Computed values

1. trigonal GeSb₄Te₇, Lu substitutional on Sb (site 1 of 2), 1 in 12: DFT-LDA (remark: doubtful: it includes the strain energy of another functional's geometry) substitution energy -2.47 eV
2. AlCo₄Ni₃ (space group P4/mmm): DFT-LDA electronic DOS in a window of about ±0.4 eV centered on the Fermi energy 1.232 states/eV per atom, spin polarization near the Fermi level -53.26 %, maximum local spin moment 1.451 Bohr magnetons